Calculations on TiCo5 (space group No. 216) (biaxial ε∥ = +1.5%, (001) plane) with LDA yield a net spin moment of 0.97 μ_B/atom.
Calculations on Lu2Al3P3S3 (space group No. 25) with N12-SX yield a theoretical band gap Eg of 2.57 eV.
Calculations on La4Al2O (space group No. 139) (using the La4Ga2O cell parameters) with r2SCAN yield a nearest-neighbor distance averaged over all atoms of 2.762 Å and an Al-site bond length averaged over the 9 nearest neighbours of 3.367 Å.
Calculations on Ta6MoW4Ru (space group Imm2) with r2SCAN+rVV10 yield an electronic density of states near the Fermi level (within about 0.4 eV) of 0.540 states/eV per atom.